Relaxed structures from a DFT study of the aqueous cleavage of the Si-Ge bond of SiH2(OH)-GeH3 (a cluster model of SiGe) by NH2O⁻; 3 further explicit waters

They can include metastable forms and fragments. Learned potentials proposed many of the starting structures.

The reactants' complex (1 Ge, 14 H, 1 N, 5 O and 1 Si atoms, charge -1, singlet), relaxed in B3LYP-D4 in a continuum of water:
22
pbc="F F F"
O 0.094 -0.879 -0.46
Si -0.844 -0.927 -1.77
Ge -1.81 1.229 -2.208
O 1.575 1.288 -0.166
N 0.876 2.133 0.752
O 0.903 -1.459 3.169
O -0.886 0.223 1.799
O 1.457 -2.765 0.731
H 1.008 0.462 -0.261
H -1.979 -1.896 -1.642
H -0.109 -1.335 -3.01
H -0.734 2.314 -2.46
H -2.661 1.738 -1.018
H -2.74 1.24 -3.448
H 1.593 2.506 1.38
H 0.535 2.932 0.208
H 0.257 -0.815 2.798
H 1.18 -1.972 2.377
H -0.358 1.04 1.598
H -0.679 -0.31 0.986
H 0.947 -2.064 0.212
H 2.374 -2.682 0.432

The products' complex (1 Ge, 14 H, 1 N, 5 O and 1 Si atoms, charge -1, singlet), relaxed in B3LYP-D4 in a continuum of water:
22
pbc="F F F"
O 1.278 -0.33 0.977
Si 0.611 0.582 2.096
Ge -1.304 -1.464 -1.724
O -1.066 0.802 1.953
N -1.477 1.579 0.813
O 0.348 2.718 -1.078
O 2.06 0.51 -1.356
O 1.151 -2.959 1.025
H -1.104 -0.028 -2.235
H 1.194 1.955 2.131
H 0.649 -0.017 3.46
H -2.336 -2.183 -2.614
H 0.032 -2.224 -1.782
H -1.817 -1.429 -0.275
H 0.638 -3.191 0.237
H -2.073 0.95 0.265
H -0.261 2.341 -0.396
H 0.977 1.983 -1.259
H 1.76 0.166 -0.45
H 1.661 -0.099 -1.996
H 1.185 -1.953 1.011
H -2.105 2.292 1.197

An intermediate (1 Ge, 14 H, 1 N, 5 O and 1 Si atoms, charge -1, singlet), relaxed in B3LYP-D4 in a continuum of water:
22
pbc="F F F"
O -0.977 -2.624 2.253
Si -0.346 -1.397 1.133
Ge -2.525 -0.709 0.349
O 0.513 -0.039 0.112
N 0.584 -0.216 -1.295
O 2.436 1.618 -2.189
O -0.457 2.456 0.498
O 2.988 0.982 0.604
H -1.417 -3.367 1.813
H 0.376 -2.383 0.26
H 0.25 -0.653 2.28
H -2.553 0.214 -0.901
H -3.463 -1.9 0.005
H -3.285 0.083 1.448
H -0.373 -0.15 -1.665
H 0.877 -1.188 -1.459
H 1.716 0.967 -1.928
H 1.991 2.477 -2.238
H -0.103 1.537 0.366
H -1.399 2.381 0.29
H 2.093 0.561 0.559
H 3.075 1.351 -0.296

An intermediate (1 Ge, 14 H, 1 N, 5 O and 1 Si atoms, charge -1, singlet), relaxed in B3LYP-D4 in a continuum of water:
22
pbc="F F F"
O -0.245 -1.672 -0.264
Si 1.059 -1.862 -1.243
Ge -2.792 0.291 -1.113
O 2.461 -1.317 -0.515
N 2.499 0.098 -0.253
O 0.201 -1.029 2.483
O 0.251 1.822 -0.299
O 0.045 1.781 2.43
H -0.951 -0.998 -0.52
H 1.353 -3.295 -1.425
H 0.834 -1.132 -2.509
H -4.064 -0.531 -0.614
H -3.366 1.72 -0.698
H -3.247 0.377 -2.639
H 2.768 0.168 0.733
H 3.302 0.443 -0.788
H 0.043 -1.271 1.548
H -0.837 2.098 2.679
H -0.536 1.296 -0.561
H 1.011 1.187 -0.369
H 0.13 -0.048 2.496
H 0.08 1.873 1.443
